[r²SCAN] low-density a-InGaZnO₄ (ρ = 4.75 g/cm³), O atom (bonded to 1 Ga and 2 Zn; 2.62 Å from the defect) at an O vacancy (charge +2; the missing O was bonded to 2 In and 2 Zn; nearest metals Zn at 1.9 Å, Zn at 2.3 Å, In at 2.3 Å, In at 3.0 Å and Zn at 3.3 Å) (remark: not checked against measurements; a learned potential made the glass; the structure isn't a minimum in HSE06; includes a lasting rearrangement of the glass; without the cell's charged background, about 0.2 eV higher per unit of positive charge; with the core hole its sign may differ): ΔEB(O 1s, initial state) with respect to the pristine-film O average = -0.03 eV, initial-state O 1s core-level binding energy shift relative to the same atom in the defect-free structure = 0.36 eV